1. Al3InO6 (space group R-3, #148): r²SCAN elastic-constant Debye temperature TD 748.0 K
2. Ag2Hg (space group I4/mmm, #139): PET-OMAD-S (machine-learned potential) elastic-constant Debye temperature TD 166.3 K
3. IrO4Ru (space group Cmmm, #65): DFT-LDA elastic-constant Debye temperature TD 508.2 K
4. As4OsRu (space group P2/m, #10): GGA-PBE elastic-constant Debye temperature TD 439.3 K
5. AlB3P4 (space group P-4m2, #115): GGA-PBEsol elastic-constant Debye temperature TD 842.3 K
6. AsGa4PSb2 (space group Pm, #6): SevenNet-l3i5 (machine-learned potential) elastic-constant Debye temperature TD 254.9 K
7. AlGa5N6 (space group Cm, #8): GFN1-xTB (tight binding) elastic-constant Debye temperature TD 458.8 K
8. InGa2Al2P5 (space group Cm): PET-MAD-S 1.6+D3(BJ) (machine-learned potential) elastic-constant Debye temperature TD 419.3 K
9. Al2Ga3InN6 (space group Cm, #8): PET-MAD-S 1.6 (machine-learned potential) elastic-constant Debye temperature TD 634.2 K
10. MoW (space group R-3m, #166): PET-MAD-S 1.6 (machine-learned potential) elastic-constant Debye temperature TD 207.1 K
11. K2S3 (space group Pnma): DFT-LDA elastic-constant Debye temperature TD 255.8 K
12. VMn2Sn (space group Fm-3m): r²SCAN (remark: doubtful) elastic-constant Debye temperature TD 317.0 K
13. NbRu2Ti (space group P4/mmm, #123): GGA-PBEsol elastic-constant Debye temperature TD 421.4 K
14. ClFK2 (space group P4/mmm, #123): DFT-LDA elastic-constant Debye temperature TD 286.7 K
15. MnSe (space group Fm-3m, #225): GGA-PBE (remark: not the ground state) elastic-constant Debye temperature TD 297.4 K [experiment: Debye temperature = 360 K (cubic)]
16. KMnH3 (space group Pm-3m), on the lattice of RbMnH3: GGA-PBEsol elastic-constant Debye temperature TD 479.9 K